crystal & symmetry & case & theory & remark & formation energy [eV] \\
\hline
ScHfPt4Si2 & Amm2 & neutral Hf-on-Pt antisite (site 2 of 2), 32-atom cell, from the pure elements & GGA-PBEsol & - & 1.8 \\
SrUSe$_{2}$O$_{8}$ & P$\bar{1}$, triclinic & neutral oxygen-site vacancy (site 2 of 8), 24-atom cell, from the pure elements & SevenNet-0 (machine-learned potential) & - & 3.0 \\
Pd$_{3}$CuZn$_{2}$ & P4/mmm, tetragonal & neutral zinc on the palladium site (next to 4 Cu, 6 Pd and 4 Zn), 24-atom cell, from the pure elements & optB88-vdW & doubtful: it includes the strain energy of another functional's geometry & 0.8 \\
BaPdSn & P213 & neutral H interstitial, 24-atom cell, from the pure elements & r2SCAN+SOC & doubtful: it includes the strain energy of another functional's geometry & -0.1 \\